Calculated properties

Hf1 Ni2 Si2 [I4/mmm, #139]; HSE06; lowest optical-branch frequency at the BZ center (negative for an imaginary mode) 141.6 1/cm
Ge1 Pb1 Se2 Sn2 Te2 [Pm, #6], (001) plane strained biaxially by -0.8%; rVV10; lowest optical-branch frequency at the BZ center (negative for an imaginary mode) 17.33 1/cm
Au1 Bi1 O6 Sr2 [C2/m, #12], (010) plane strained biaxially by +1.6%; r²SCAN; lowest optical-branch frequency at the BZ center (negative for an imaginary mode) 82.32 1/cm; orientationally averaged electronic relative permittivity εr,∞ 4.953; orientationally averaged refractive index in the long-wavelength limit 2.226
Y4CS3 [I4/mmm]; HSE06; lowest optical-branch frequency at the BZ center (negative for an imaginary mode) 94.71 1/cm
Fe5 Ga2 Ni1 [I4/mmm, #139], (100) plane strained biaxially by -3%; PBEsol; lowest optical-branch frequency at the BZ center (negative for an imaginary mode) 117.2 1/cm
Co1 Cs1 S2 [Immm, #71], uniaxial [001] strain of -2.4%; PBEsol; lowest optical-branch frequency at the BZ center (negative for an imaginary mode) 29.70 1/cm
Ba1 O3 Sb1 [R3, #146]; MACE-MPA-0 (machine-learned potential); lowest optical-branch frequency at the BZ center (negative for an imaginary mode) -87.63 1/cm
Al1 Rh4 Zn3 [I4/mmm, #139]; HSE06; lowest optical-branch frequency at the BZ center (negative for an imaginary mode) 136.9 1/cm
WC-type MoN [P-6m2, #187]; PET-OMat-S (machine-learned potential); lowest optical-branch frequency at the BZ center (negative for an imaginary mode) 379.3 1/cm
Ga1 Ir2 Ti1 [Fm-3m, #225]; HSE12; lowest optical-branch frequency at the BZ center (negative for an imaginary mode) 20.98 1/cm
Ba1 Ca1 Nb2 O6 [Fm-3m, #225], under 7.5 GPa pressure; r²SCAN; lowest optical-branch frequency at the BZ center (negative for an imaginary mode) -126.2 1/cm
Cd1 Pb1 Sn2 Te4 [P2/m, #10], uniaxial [001] strain of -1.6%; r²SCAN; lowest optical-branch frequency at the BZ center (negative for an imaginary mode) 15.08 1/cm